First-principles data

the transition state of the gas-phase reaction Mo((CH3)3CN)2(N(CH3)2)2 + SiH3OH → Mo((CH3)3CN)2(N(CH3)2)(OSiH3) + HN(CH3)2 (singlet path; second reactant: a molecular model of a lone silanol, in its smallest model; surface modeled: silica) was studied in ωB97X-D3(BJ), where its magnitude of the imaginary frequency equals 713 cm-1 and its total Hirshfeld charge on the first reactant's atoms equals 0.23 e.
Within HSE, a Cl-for-O substitution (ClO) in cubic Y2O3 (charge 0, spin 1/2, about C1 symmetry, nucleus: Y with 5 O at 2.18 to 2.44 Å and 1 Cl at 2.64 Å, with the most spin) (remark: hardly checked against measurements for such a metal; the orbital term is left out, and may be large; the isotropic part lacks core polarization) is found to have a principal ⁸⁹Y hyperfine value (smallest in size) of -82.4 MHz, a principal ⁸⁹Y hyperfine value (middle in size) of -84.5 MHz and a principal ⁸⁹Y hyperfine value (largest in size) of -98.0 MHz.
Within HSE06 ΔSCF on r²SCAN geometries, a Ga atom (neighbours O at 1.87, 1.88, 1.89 and 2.09 Å; H at 1.63 Å; nearest metal Ga at 2.65 Å; 1.63 Å from the defect) at an O vacancy holding one H (charge -1; as H on metal; the missing O was bonded to 2 Ga and 2 Zn; nearest metals Zn at 1.6 Å, Ga at 1.8 Å, Ga at 2.1 Å, Zn at 2.2 Å and Ga at 3.2 Å) in amorphous gallium zinc oxide with an atomic Ga:Zn ratio of 5:1 (remark: not checked against measurements; a learned potential made the glass; metals trap two of the electrons; without the cell's charged background, about 0.2 eV higher per unit of positive charge) is found to have a core-level Ga 2p binding-energy shift (relative to its element's mean in the defect-free film) of -0.37 eV.
CH3 adsorbed on Si-terminated CoSi2(111) precovered with 5.4 CH3 per nm² (1.12 nm² cell) was studied in r²SCAN+rVV10//rev-vdW-DF2 (remark: the same calculation in rev-vdW-DF2 missed its lab check on clean surfaces; the surface itself rearranges; the layer rearranges into a lower form than its reference), where its adsorption energy (negative if bound) equals -2.55 eV and its change in adsorption energy from the clean surface (positive if weaker) equals -0.21 eV.
Within HSE, H interstitial near the Ge(001) interface with Al2O3 (0.0 Å into the amorphous Al2O3 from interface 2, the lower (001) face of Ge against Al2O3, bonded to 1 O at charge +1, bonded to 1 Ge at charge -1) (remark: one site in one model; one charge is only metastable; its depth differs with its charge; this method missed its lab check; includes rebonding) is found to have a mass-weighted displacement ΔQ between the charge states (+1/-1) of 6.8 amu^½ Å.
Within DD-r²SCAN, a vacancy–Ti defect pair (VN–TiSi) in beta-Si3N4 (in its lowest form at each charge) (remark: not checked against measurements) is found to have a relaxation volume (charge +1, Fermi level at the valence band top) of 0.7 Å³, a relaxation volume (charge +1, Fermi level at the conduction band bottom) of 3.0 Å³, a slope of the formation energy with tensile biaxial strain in the (001) plane (charge +1, Fermi level at the valence band top) of 5 meV/%, a slope of the formation energy with tensile strain under uniaxial stress along [100] (charge +1, Fermi level at the valence band top, minimum over orientations) of -67 meV/% and a slope of the formation energy with tensile strain under uniaxial stress along [100] (charge +1, Fermi level at the valence band top, maximum over orientations) of 60 meV/%.
the aqueous equilibrium [Pt(OH)4(H2O)2] + NO3⁻ + H⁺ ⇌ [Pt(NO3)(OH)3(H2O)2] + H2O (ligand, in any protonation state: nitrate) was studied in ωB97M-V/C-PCM//B3LYP-D4 with no outer waters and a literature proton hydration energy (remark: not checked against measurements, and ωB97M-V/SMD's mean absolute error on binding constants is 9.3 log units), where its log10 of the equilibrium constant at 25 °C equals 4.0.
Within r²SCAN ΔSCF on r²SCAN+rVV10 geometries, a surface Ga atom (bonded to 5 O; 4.8 Å below the adsorbate-free surface's top heavy atom) beside the adsorbed product of the step O-H* + O-Ta(NMe2)4* → (O)2Ta(NMe2)3* + HNMe2 (earlier: Ta(NMe2)5 binds at O-H and loses NMe2 as HNMe2) on amorphous InGaZnO4 surface at a coverage of 6.9 OH per nm² (coverage 0.86 per nm²) (remark: its lab check passed, but had no case like this; one small patch, and a learned potential made the glass; the surface is metastable, as it has a lower form; the product may have lower forms) is found to have a core-level Ga 2p3/2 binding-energy shift (relative to the substrate's own line) of 0.02 eV, an initial-state part of the Ga 2p3/2 shift (relative to the substrate's own line) of 0.05 eV and a final-state (screening) part of the Ga 2p3/2 shift (relative to the substrate's own line) of -0.03 eV.
An added O atom (bonded to 2 Zn at 1.93 to 2.05 Å and 2 In at 2.13 to 2.23 Å; 6.2 Å into the amorphous InGaZnO4 from the interface) at interstitial O (charge 0; 6.2 Å into the amorphous InGaZnO4 from the interface) in a stack of amorphous SiO2/amorphous InGaZnO4 heterostructure was studied in HSE06 ΔSCF (remark: atoms' shifts narrowly missed their lab check; one small model of the interface; includes a wider rearrangement of the stack; atoms move off their sites), where its core-level O 1s binding-energy shift (relative to the mean line inside the amorphous InGaZnO4 without the defect) equals -0.50 eV.
Within RPBE-D3//r²SCAN+rVV10, NF3 on the chlorinated (-111) surface of monoclinic HfO2, carrying 2.3 terminal and 6.9 bridging Cl per nm² (coverage 0.76 per nm², intact) (remark: not checked against measurements) is found to have an adsorption energy (negative if bound) of -0.11 eV.
the reaction AlCpI2* → AlCpI* + I* on Al-terminated NiAl(100) was studied in harmonic transition-state theory on RPBE//rev-vdW-DF2 (remark: an adsorbate's ring lies on the surface, and has nearly left its metal), where its log10 of the forward rate constant in s⁻¹ (200 °C) equals 11.6, its log10 of the forward rate constant in s⁻¹ (300 °C) equals 11.7, its log10 of the forward rate constant in s⁻¹ (400 °C) equals 11.8 and its log10 of the backward rate constant in s⁻¹ (300 °C, per site at unit coverages) equals 8.8.
[Sn(H3SiO4)2(H2O)2](aq) (seesaw, singlet, ligand bound by 2 O, protonated at O ×6; ligand, in any protonation state: silicate) was studied in ωB97M-V/SMD//B3LYP-D4 with no outer waters, where its Wiberg bond order from Sn to the ligand's O equals 0.56, its lowest Wiberg bond order from Sn to water equals 0.17 and its highest Wiberg bond order from Sn to water equals 0.18.